Calculated properties

ωB97M-V//r2SCAN+rVV10 run on a-TiO2 (4.1 OH/nm²), reaction O-H* + Ru(tmm)(CO)3 → O-Ru(CO)3(tmm·H)* (Ru(tmm)(CO)3 = tricarbonyl(trimethylenemethane)ruthenium) at a full inhibitor layer of acetylacetone (enol) (bound by Hacac + OH* → C5H7O2* + H2O; 2.0 per nm²), A = 1.46 nm² per cell (remark: not checked against measurements; one patch of a glass that a learned potential made) finished: reaction energy with the products still adsorbed, referenced to the separated reactants = -0.42 eV
HSE06 on r2SCAN geometries run on Ge (Fd-3m), recoiling Ge atom, single 14.3 eV recoil along [-1 -0.32 -0.49] in a 144-atom cell at 0 K, 4-fold Ge coordination, launched 54° from the vector to a bonded neighbour, initial line of flight passing 0.6 Å from the Ge atom 4.7 Å ahead (remark: not checked against measurements) finished: excess potential energy ΔE_pot over the pristine lattice at the trajectory's highest-energy snapshot = 12.30 eV
r2SCAN+rVV10//rev-vdW-DF2 run on CH3NC(CH3)N* → CH3CNCH3* + N* on the Sc/Si-terminated ScSi(010) surface (lattice constants c < a < b) (remark: not checked against measurements; the program warned about an electronic state) finished: reaction energy at infinite separation of the adsorbed species = 0.68 eV
r2SCAN ΔSCF on r2SCAN+rVV10 geometries run on clean W(110) surface, C atom (bonded to 2 H and 2 C) of intact adsorbed (2,4-dimethylpentadienyl)(ethylcyclopentadienyl)ruthenium, coverage 0.88 × 10¹⁴ cm⁻² (remark: not checked against measurements; partly dissociated, with a bond stretched by over 18%) finished: core-level C 1s binding-energy shift (relative to C bonded to 2 H and 2 C in gaseous Ru(EtCp)(dmpd), after adding the adsorbate-free surface's work function) = -0.53 eV, initial-state part of the C 1s shift (relative to C bonded to 2 H and 2 C in gaseous Ru(EtCp)(dmpd), after adding the adsorbate-free surface's work function) = 1.57 eV, final-state (screening) part of the C 1s shift (relative to C bonded to 2 H and 2 C in gaseous Ru(EtCp)(dmpd), after adding the adsorbate-free surface's work function) = -2.10 eV
HSE06-D3(BJ)//r2SCAN+rVV10 run on a-SiO2 (4.1 OH/nm²), reaction [C5H13O2Si]* + Ru(chd)(CO)3 → [C5H13O2Si]Ru(chd)(CO)2* + CO (Ru(chd)(CO)3 = tricarbonyl(1,3-cyclohexadiene)ruthenium) at a full inhibitor layer of trimethoxy(propyl)silane (bound by Si(nPr)(OMe)3 + H* → SiC5H13O2* + CH4O; 2.8 per nm²), A = 1.45 nm² per cell (remark: not checked against measurements; an unconfirmed saddle; one patch of a glass that a learned potential made; the slab has a lower form) finished: ΔE‡ relative to the separated reactants = 1.45 eV, activation barrier relative to the adsorbed state = 2.05 eV
r2SCAN run on unsaturated Si bond (backing atoms Ge, Ge, O) in the vicinity of the boundary between HfO2/SiO2 and Si0.75Ge0.25(001) constrained to the Si in-plane lattice parameter, 0.4 Å into the Si0.75Ge0.25 from interface 4, the lower (001) face of Si0.75Ge0.25 against SiO2, total charge 0, reaction: Si-H + H2O → Si-OH + H2 (remark: one path at one site in one model; the products have a lower arrangement; only H's modes are counted; not checked against measurements) finished: zero-point energy correction to the forward activation energy, with hydrogen = -0.148 eV, ZPE correction to the forward barrier (D) = -0.105 eV, ZPE correction to the reverse activation energy (H) = -0.026 eV, zero-point energy correction to the reverse barrier for deuterium = -0.018 eV, change in reaction energy due to zero-point energy, for hydrogen = -0.123 eV, reaction ZPE change, products minus reactants, with D = -0.087 eV
scalar-relativistic r2SCAN run on neutral Cu atom interacting with a neutral Os atom in vacuum, lowest electronic state found, classical scattering, repulsive part of the potential, Cu projectile on a stationary Os target, lab-frame energy (remark: not checked against measurements) finished: −(1/N)(dE/dx)_n at E = 133 eV = 211 eV Å², −(1/N)(dE/dx)_n at E = 400 eV = 413 eV Å², −(1/N)(dE/dx)_n at E = 1334 eV = 802 eV Å², −(1/N)(dE/dx)_n at E = 4002 eV = 1360 eV Å²
scalar-relativistic r2SCAN run on neutral Kr atom interacting with a neutral Mo atom in vacuum, zero of energy at infinitely separated atoms, lowest electronic state obtained (remark: not checked against measurements) finished: E_int at R = 0.7 Å = 737.7 eV, E_int at R = 0.8 Å = 464.8 eV, E_int at R = 0.9 Å = 300.5 eV, E_int at R = 1 Å = 195.9 eV, E_int at R = 1.1 Å = 129.4 eV, E_int at R = 1.2 Å = 86.20 eV
HISS run on an O vacancy near the interface of amorphous SiO2 on amorphous InGaZnO4 (model 2), 2.1 Å into the amorphous InGaZnO4 from interface 2, at a site bonded to 1 Ga + 2 In + 1 Zn (remark: one site in one model; one charge is only metastable; not converged with the cell's size; a charge may be bound only by the small cell; a lower structure may be missing; the same calculation in HSE06 missed its lab check) finished: Et − Ev (+2/+1), a-InGaZnO4 = 5.13 eV
rev-vdW-DF2 run on the reaction Ti(C2H5)(CH3)Cl2* → Ti(CH3)Cl2* + C2H5* on Al-terminated Al3Ti(110) (remark: this method puts whole depositions too far uphill) finished: reaction energy at infinite separation of the adsorbed species = 0.28 eV
transition-state theory on CCSD(T)//PBE0-D3(BJ) run on the gas-phase reaction GaMe2(nPr) → GaHMe2 + propene (remark: not checked against measurements) finished: log10[k∞(200 °C)/s⁻¹] = -3.1, log10[k∞(300 °C)/s⁻¹] = -0.3, log10[k∞(400 °C)/s⁻¹] = 1.7
r2SCAN run on S at the Σ5 (310)[001] symmetric tilt grain boundary in fcc Cu, solute in place of Cu, solute density per area 2.47 nm⁻² finished: d_min(S-Cu) = 2.27 Å, Q_Bader of solute S = -0.78 e, extra boundary-normal displacement of the grains compared with the clean boundary (positive = expansion) = 0.06 Å